crystal; symmetry; theory; remark; reciprocal of the direction-averaged inverse hole effective mass [m0]
tetragonal BeCN2; I-4m2; MN15-L; doubtful; 0.755